Computed values

HSE06 gives rhombohedral In<sub>4</sub>BiSb<sub>3</sub>O<sub>8</sub> in R-3m, no. 166 (remark: doubtful: it includes the strain energy of another functional's geometry) an energy of mixing from InBiO2 and InSbO2 in the R-3m structure of -2.854 meV/atom. HSEsol gives monoclinic In<sub>2</sub>BiSbO<sub>4</sub> in P2/m, no. 10 (remark: doubtful: it includes the strain energy of another functional's geometry) an energy of mixing from InBiO2 and InSbO2 in the R-3m structure of -4.304 meV/atom.